At the HSE06 level, K4H(OH)3 (space group R3m) shows a computed minimum direct energy gap of 5.87 eV. According to r²SCAN, Ir<sub>3</sub>Sn<sub>7</sub> (space group Im-3m) has a K<sub>0</sub> of 129 GPa. According to HSE06, Al<sub>2</sub>As<sub>2</sub>Ba (space group P2<sub>1</sub>/c) (carriers: holes) has an assured m*<sub>DOS</sub>,h (HSE06) of 1.63 mₑ and a HSE06 minimum direct VB1–VB2 splitting near the VBM of 0.18 eV. At the r2SCAN+rVV10 level, Bi<sub>2</sub>C<sub>3</sub>Hf<sub>4</sub>In<sub>2</sub> (space group P-3m1) shows a shear modulus G of 27 GPa and a Young's modulus E of 71 GPa. At the HSE06, as a correction to r2SCAN+rVV10 level, the (121) surface plane of GeLi<sub>2</sub>S<sub>2</sub>Se<sub>2</sub>Zn (space group C2) (remark: from the mean of two faces 0.3 eV apart; a learned potential puts a cut that couldn't be used 0.06 J/m² lower) shows an ionization potential from the HSE06 hybrid functional of 7.10 eV and an electron affinity χ calculated with HSE06 of 3.76 eV. At the r²SCAN level, TiTaMoC3 (space group Cmcm) shows a net magnetization of 0.00 Bohr magnetons per atom. At the HSE06 level, Tl2Cd3ZnO4(BO3)2 (space group Pbam) shows a computed E<sub>g</sub> of 2.04 eV. According to r2SCAN+rVV10, Sr3Ni4 (space group P-3m1) (remark: the magnetic order is undecided) has a maximum local magnetic moment of 0.39 μB, a μ<sub>0M</sub> of 0.03 T, an absolute spin polarisation at the Fermi level of 30 % and an energy advantage of parallel spin alignment over the best alternative arrangement of -1 meV per magnetic atom.